## 6-atom Al cluster on the Ta(110) surface, before reaction with the surface
RPBE results
remark: the same calculation in r2SCAN+rVV10 missed its lab check
energy of the heaped or upright form less the flat-lying form: 0.21 eV

## the gas-phase dissociative ionization e⁻ + Ni(CO)2(PMe3) → Ni(CO)2⁺ + PMe3 + 2 e⁻
ωB97M-V//ωB97X-D3(BJ) results
remark: not checked against measurements; far from the other functionals; the double hybrid and the other functionals disagree
reaction threshold energy from thermochemistry at 0 K: 8.69 eV

## am-InGaZnO4 with a surface OH concentration of 6.9 per nm², C atom (bonded to H and 2 C) of intact adsorbed hexafluoroacetylacetone (enol), 0.86 nm⁻² coverage
HSE06 ΔSCF on r2SCAN+rVV10 geometries results
remark: its lab check passed, but had no case like this; one small patch, and a learned potential made the glass; the surface is metastable, as it has a lower form; at best metastable, as a reacted form is lower; a bond of the surface opens
binding energy E_b of the carbon 1s level with respect to the vacuum level of the surface without adsorbates (calibrated to one measured line): 289.67 eV

## gas-phase dissociative electron attachment e⁻ + PH2(NMe2) → PH(NMe2)⁻ + H
r2SCAN-D4//ωB97X-D3(BJ) results
remark: not checked against measurements
reaction threshold energy from thermochemistry at 0 K: 2.35 eV

## Al7BN8 in Cm, Be_B, alloy with an ordered atomic arrangement
DD-RSH-CAM results
remark: a lower state may be missing; this method missed its lab check on levels
E_ZPL (electron capture, initial charge 0): 4.42 eV
Franck–Condon shift for electron capture at charge 0: 1.15 eV
average phonon energy for electron capture in charge state 0: 72 meV
Huang–Rhys factor (lower bound) for electron capture in the 0 charge state: 16.0
configuration-coordinate crossing-point barrier for electron capture by the 0 charge state: 2.34 eV
emission peak energy for radiative electron capture in charge state 0: 3.28 eV

## reaction 1/2 [RhCl3]2(g) + 1/2 B2H6(g) → Rh(s) + BCl3(g) + 3/2 H2(g)
CCSD(T) with measured sublimation enthalpies results
Δ_rH(298 K): -3.93 eV

## elementary step cyclo[C(C(C)(CH))CCC(CH3)(O)CHCH]* + O* -> cyclo[C(C(C)2)CCC(CH3)(O)CHCH]* + OH* on the Ru(10-11) surface
rev-vdW-DF2 results
remark: not checked against measurements
reaction energy relative to isolated adsorbed species, without coadsorbate interactions: 0.80 eV

## α-Al2O3 in R-3c, Cu_Al, net charge -2, off-centre Cu in the optimised geometry
r²SCAN results
Cu displacement from the ideal lattice site: 0.54 Å

## bare TiN(100), N atom (bonded to N and 5 Ti of the surface) of adsorbed atomic N, coverage 0.86 per nm²
RPBE ΔSCF on r2SCAN+rVV10 geometries results
remark: not checked against measurements; a bond of the surface opens
N 1s chemical shift from nitrogen bonded to 3 H in the free NH3 molecule, vacuum-referenced by adding the adsorbate-free surface's work function: -4.56 eV

## H2 on C-precovered Mo(321) (7.2 C/nm²), A = 1.11 nm²
rev-vdW-DF2 results
remark: this method missed its lab check on clean surfaces; the surface itself rearranges
E_ads (negative if bound): -0.50 eV

## Hf0.5Zr0.5O2:Ba (Pca2₁, 3.12% cation-site substitution, 1.56% of O sites vacant for charge balance), no applied stress, one quasirandom Zr16Hf15BaO63 supercell, single-domain homogeneous reversal by way of the T phase (P4_2/nmc)
r2SCAN+rVV10 results
remark: not checked against measurements
polarization switching barrier: 66.4 meV per formula unit
E_reversed − E_initial (dopants fixed in place): 51.9 meV per formula unit
spontaneous polarisation along c, taken as half the switched charge: 47.3 μC cm⁻²

## the reactant complex of the gas-phase reaction RuCp2 + Si(OH)3(Si(OH)3) → Ru(Si(OH)3)Cp + Si(OH)3(cyclo[CHCHCHCHCH]), singlet; second reactant: a molecular model of an oxygen vacancy, which is an Si-Si bond; surface modeled: silica
r2SCAN-D4//ωB97X-D3(BJ) results
remark: not checked against measurements
ΔH(298 K) relative to separated reactants: -42.4 kJ/mol

## the gas-phase dissociative ionization e⁻ + MoO2(OEt) → MoO(OEt) + O⁺ + 2 e⁻
ωB97M-V//ωB97X-D3(BJ) results
remark: not checked against measurements
reaction threshold energy from thermochemistry at 0 K: 19.98 eV

## an extra Na atom in amorphous Al2SiO5, charge +1, mean over cells
r²SCAN results
remark: a learned potential made the glass
Na Bader charge, initial configuration of migration: 0.90 e
net magnetic moment (spin) before the hop: 0 Bohr magnetons
Na nearest-neighbor distance before migration: 2.27 Å
host strain energy at the start of the migration path: 0.41 eV

## cubic BAs in F-43m, H on As's site, neutral, H relaxed off the site, 1e20 defects/cm³
PBEsol (partly with r2SCAN force constants) + T-matrix and Boltzmann transport results
remark: the same calculation in r2SCAN missed its lab check; from a small supercell, whose images affect the defect strongly
phonon thermal conductivity at 200 K: 133 W m-1 K-1
phonon thermal conductivity at 400 K: 81.9 W m-1 K-1
phonon thermal conductivity at 600 K: 65.2 W m-1 K-1

## 4H-SiC, Be_C, quasi-cubic C site, spin moment 3 μB in charge state +1 and 2 μB in charge state 0
r²SCAN results
remark: one charge is never the lowest (negative U); the same atoms are lower as another defect; the spin is unsure
generalized coordinate change ΔQ, charge states +1/0: 1.10 amu^½ Å
peak atomic displacement for the +1/0 charge-state pair: 0.12 Å